Relaxed structures from a DFT study of the step GaMe3 → GaMe2* + Me* on bare Ru(0001)

They can include metastable forms, forms that only their symmetry keeps from distorting, and reference structures, such as a clean host or a free molecule. Many lattices were held, and may come from another functional. Learned potentials proposed many of the starting structures, and made any amorphous part.

A slab (3 C, 1 Ga, 9 H and 64 Ru atoms), relaxed in r2SCAN+rVV10 with the first 32 atoms held:
77
Lattice="10.788 0 0 -5.394 9.3427 0 0 0 20" pbc="T T F"
Ru 0 1.557 4.75
Ru 2.697 1.557 4.75
Ru 5.394 1.557 4.75
Ru 8.091 1.557 4.75
Ru -1.348 3.893 4.75
Ru 1.349 3.893 4.75
Ru 4.046 3.893 4.75
Ru 6.743 3.893 4.75
Ru -2.697 6.229 4.75
Ru 0 6.229 4.75
Ru 2.697 6.229 4.75
Ru 5.394 6.229 4.75
Ru -4.045 8.564 4.75
Ru -1.348 8.564 4.75
Ru 1.349 8.564 4.75
Ru 4.046 8.564 4.75
Ru 1.349 0.779 6.876
Ru 4.045 0.779 6.876
Ru 6.743 0.779 6.876
Ru 9.44 0.779 6.876
Ru 0 3.114 6.876
Ru 2.697 3.114 6.876
Ru 5.394 3.114 6.876
Ru 8.091 3.114 6.876
Ru -1.348 5.45 6.876
Ru 1.349 5.45 6.876
Ru 4.046 5.45 6.876
Ru 6.743 5.45 6.876
Ru -2.697 7.786 6.876
Ru 0 7.786 6.876
Ru 2.697 7.786 6.876
Ru 5.394 7.786 6.876
Ru 2.707 1.549 9.001
Ru 5.405 1.548 8.995
Ru 8.1 1.546 8.994
Ru 0.008 1.552 9.004
Ru -1.344 3.898 8.984
Ru 1.355 3.878 9.013
Ru 4.058 3.899 8.982
Ru 6.752 3.886 9.003
Ru -2.682 6.224 9.004
Ru 0.006 6.218 9.001
Ru 2.709 6.218 9.001
Ru 5.399 6.227 8.999
Ru -4.039 8.557 9
Ru -1.35 8.563 8.991
Ru 1.354 8.565 8.998
Ru 4.06 8.565 8.997
Ru 4.048 0.775 11.042
Ru 6.749 0.817 11.045
Ru 9.444 0.773 11.044
Ru 5.4 3.11 11.039
Ru 8.088 3.108 11.038
Ru -1.378 5.435 11.048
Ru 4.085 5.435 11.046
Ru 6.747 5.446 11.048
Ru -2.704 7.789 11.048
Ru 5.411 7.786 11.047
Ru 1.355 0.766 11.067
Ru -0.014 3.104 11.075
Ru 2.725 3.101 11.063
Ru 1.355 5.473 11.092
Ru 0.023 7.769 11.073
Ru 2.68 7.773 11.07
C 1.342 7.04 12.78
Ga 1.376 2.812 13.233
H 1.345 6.029 13.245
H 0.451 7.569 13.198
H 2.236 7.57 13.192
H -1.228 3.057 13.768
H 3.923 2.821 13.918
C -0.294 2.942 14.317
C 2.962 2.804 14.431
H -0.338 2.015 14.899
H 2.89 1.887 15.026
H -0.168 3.788 15.001
H 2.887 3.667 15.099

A slab (3 C, 1 Ga, 9 H and 64 Ru atoms), relaxed in rev-vdW-DF2 with the first 32 atoms held:
77
Lattice="10.788 0 0 -5.394 9.3427 0 0 0 20" pbc="T T F"
Ru 0 1.557 4.75
Ru 2.697 1.557 4.75
Ru 5.394 1.557 4.75
Ru 8.091 1.557 4.75
Ru -1.348 3.893 4.75
Ru 1.349 3.893 4.75
Ru 4.046 3.893 4.75
Ru 6.743 3.893 4.75
Ru -2.697 6.229 4.75
Ru 0 6.229 4.75
Ru 2.697 6.229 4.75
Ru 5.394 6.229 4.75
Ru -4.045 8.564 4.75
Ru -1.348 8.564 4.75
Ru 1.349 8.564 4.75
Ru 4.046 8.564 4.75
Ru 1.349 0.779 6.876
Ru 4.045 0.779 6.876
Ru 6.743 0.779 6.876
Ru 9.44 0.779 6.876
Ru 0 3.114 6.876
Ru 2.697 3.114 6.876
Ru 5.394 3.114 6.876
Ru 8.091 3.114 6.876
Ru -1.348 5.45 6.876
Ru 1.349 5.45 6.876
Ru 4.046 5.45 6.876
Ru 6.743 5.45 6.876
Ru -2.697 7.786 6.876
Ru 0 7.786 6.876
Ru 2.697 7.786 6.876
Ru 5.394 7.786 6.876
Ru 2.706 1.55 9.006
Ru 5.403 1.548 9
Ru 8.098 1.548 8.999
Ru 0.006 1.552 9.009
Ru -1.346 3.899 8.99
Ru 1.354 3.881 9.016
Ru 4.056 3.9 8.99
Ru 6.751 3.887 9.008
Ru -2.683 6.225 9.009
Ru 0.004 6.22 9.007
Ru 2.708 6.219 9.007
Ru 5.396 6.227 9.005
Ru -4.04 8.557 9.007
Ru -1.351 8.565 8.997
Ru 1.354 8.566 9.005
Ru 4.059 8.565 9.001
Ru 1.352 0.768 11.083
Ru 4.049 0.774 11.057
Ru 6.747 0.817 11.063
Ru 9.441 0.773 11.06
Ru -0.011 3.108 11.085
Ru 2.717 3.105 11.077
Ru 5.397 3.111 11.054
Ru 8.088 3.109 11.055
Ru -1.378 5.436 11.064
Ru 4.082 5.436 11.063
Ru 6.745 5.447 11.064
Ru 1.353 5.469 11.106
Ru -2.701 7.788 11.064
Ru 0.017 7.774 11.09
Ru 2.683 7.775 11.085
Ru 5.406 7.786 11.063
C 1.345 7.042 12.792
H 0.446 7.575 13.214
H 2.245 7.575 13.21
Ga 1.362 2.796 13.268
H 1.346 6.022 13.26
H -1.249 3.045 13.809
H 3.925 2.784 13.943
C -0.313 2.929 14.37
C 2.963 2.786 14.47
H -0.354 1.997 14.958
H 2.879 1.874 15.086
H 2.895 3.672 15.124
H -0.18 3.787 15.052

A slab (3 C, 1 Ga, 9 H and 64 Ru atoms), relaxed in PBEsol with the first 32 atoms held:
77
Lattice="10.788 0 0 -5.394 9.3427 0 0 0 20" pbc="T T F"
Ru 0 1.557 4.75
Ru 2.697 1.557 4.75
Ru 5.394 1.557 4.75
Ru 8.091 1.557 4.75
Ru -1.348 3.893 4.75
Ru 1.349 3.893 4.75
Ru 4.046 3.893 4.75
Ru 6.743 3.893 4.75
Ru -2.697 6.229 4.75
Ru 0 6.229 4.75
Ru 2.697 6.229 4.75
Ru 5.394 6.229 4.75
Ru -4.045 8.564 4.75
Ru -1.348 8.564 4.75
Ru 1.349 8.564 4.75
Ru 4.046 8.564 4.75
Ru 1.349 0.779 6.876
Ru 4.045 0.779 6.876
Ru 6.743 0.779 6.876
Ru 9.44 0.779 6.876
Ru 0 3.114 6.876
Ru 2.697 3.114 6.876
Ru 5.394 3.114 6.876
Ru 8.091 3.114 6.876
Ru -1.348 5.45 6.876
Ru 1.349 5.45 6.876
Ru 4.046 5.45 6.876
Ru 6.743 5.45 6.876
Ru -2.697 7.786 6.876
Ru 0 7.786 6.876
Ru 2.697 7.786 6.876
Ru 5.394 7.786 6.876
Ru -1.337 3.888 8.945
Ru 5.403 1.548 8.977
Ru 8.093 1.547 8.986
Ru 0 1.564 8.982
Ru 2.707 1.555 8.976
Ru 1.347 3.883 8.976
Ru 4.056 3.897 8.966
Ru 6.751 3.885 8.985
Ru -2.685 6.227 8.984
Ru 0 6.225 8.988
Ru 2.71 6.223 8.976
Ru 5.4 6.224 8.983
Ru -4.038 8.548 8.968
Ru -1.35 8.563 8.972
Ru 1.352 8.568 8.986
Ru 4.058 8.566 8.971
Ru 1.346 0.744 11.013
Ru 4.039 0.789 11.019
Ru 6.734 0.81 11.01
Ru 9.445 0.753 11.012
Ru 2.728 3.122 11.014
Ru 5.381 3.107 11.007
Ru 8.091 3.086 11.048
Ru -1.36 5.44 11.046
Ru 4.081 5.423 11.006
Ru 1.374 5.491 11.035
Ru 6.706 5.471 11.002
Ru -2.706 7.795 11.006
Ru 0.025 7.783 11.039
Ru 2.679 7.78 11.036
Ru 5.415 7.789 11.005
Ru -0.026 3.123 11.113
C -1.395 3.907 12.653
C 1.361 7.027 12.677
H 8.355 3.446 12.933
H -1.538 5.044 12.917
Ga 1.544 2.204 13.035
H 1.373 5.995 13.136
H 0.445 7.552 13.095
H 2.256 7.569 13.113
H -0.765 3.559 13.496
C 1.456 2.255 14.987
H 0.91 3.147 15.338
H 0.948 1.352 15.36
H 2.48 2.287 15.393
